Simulation summary

| compound | space group | system | method | result |
|---|---|---|---|---|
| Fe3Ga | - | (10-10) slab, approximately 13 Å thick, with Co on the outermost Fe sites | HSE06 hybrid DFT | net magnetic moment 2.0 μB/atom |
| trigonal HgZn3Se2Te2 | P3m1, trigonal | substitutional Mg impurity at the Zn site (MgZn) (next to 4 Se), substituted fraction x = 1/12 | HSE06 hybrid DFT | calculated widest gap near the Fermi level 0.616 eV; calculated gap between filled and empty levels 0.616 eV |
| (110)-oriented tetragonal TaPd surface | P4/mmm, tetragonal | slab thickness = 3.9 Å | HSE06 hybrid DFT | calculated band gap 0.0 eV |
| orthorhombic Ni3Pd3AgBi | Amm2, orthorhombic | - | PET-OMat-S (machine-learned potential) | shear modulus (Hill average) 41.94 GPa; Young's modulus (Hill average) 114.5 GPa; highest zone-centre vibration of the computed cell 210.8 cm⁻¹; energy of mixing from Pd6AgBi and Ni6AgBi in the P4/mmm structure 27.59 meV/atom; Poisson's ratio (Hill average) 0.365; longitudinal speed of sound in a polycrystal 4.190 km/s |